Calculated properties

When CuTiGe (space group Pnma) is calculated with DFT (LDA) (remark: doubtful: it includes the strain energy of another functional's geometry), the formation energy is -0.48 eV per atom.

When ordered InTe0.5Se0.5 (space group Cm) is calculated with r2SCAN+D3(BJ) (remark: doubtful: it relaxed to a cell whose proportions differ from the given one's by over 8%), the formation energy is -0.52 eV per atom.

We ran hybrid DFT (HSE06) on V4MoPt5 (space group P4/mmm) (remark: doubtful: it includes the strain energy of another functional's geometry) and found that its formation energy is -0.59 eV per atom.

We ran PET-OMat-S (machine-learned potential) on Cd3SnPb2As3Sb3 (space group Cm) and found that its formation energy is 0.01 eV per atom.

When SrPtZn (space group Pnma) is calculated with DFT-PBEsol, the formation energy is -0.67 eV per atom.

We ran PET-MAD-S 1.6 (machine-learned potential) on SrAu2Al2 (space group P4/nmm) and found that its formation energy is -0.69 eV per atom.

We ran r2SCAN+D3(BJ)-ATM on YPdAl (space group Pnma) and found that its formation energy is -0.93 eV per atom.

We ran DFT (LDA) on ordered W0.8Mo0.2S1.2Te0.8 (space group Cm) (remark: doubtful: it includes the strain energy of another functional's geometry) and found that its formation energy is -0.66 eV per atom.

When ZrRhAg2 (space group I4/mmm) is calculated with hybrid DFT (HSE06) (remark: doubtful: it includes the strain energy of another functional's geometry), the formation energy is -0.41 eV per atom.

We ran DFT-PBEsol on ScGeNbO6 (space group P42nm) and found that its formation energy is -2.63 eV per atom.

When SrSnZnSb2 (space group Cmc21) is calculated with DFT-PBEsol (remark: doubtful: it relaxed to a cell whose proportions differ from the given one's by over 8%), the formation energy is -0.41 eV per atom.

We ran PET-MAD-S 1.6 (machine-learned potential) on Sr2Zn2HgAl (space group P-6m2) and found that its formation energy is -0.32 eV per atom.

We ran DFT (LDA) on Zr3Ti2Ir3 (space group P63/mcm) (remark: doubtful: it includes the strain energy of another functional's geometry) and found that its formation energy is -0.79 eV per atom.

When SrMgZnSb2O8 (space group P3) is calculated with MACE-MPA-0 (machine-learned potential), the formation energy is -1.93 eV per atom.

We ran DFT-PBEsol on Ga2SeSTe (space group Cc) and found that its formation energy is -0.52 eV per atom.

When CsRbLiSb (space group P21/m) is calculated with PET-MAD-S 1.6+D3(BJ) (machine-learned potential), the formation energy is -0.60 eV per atom.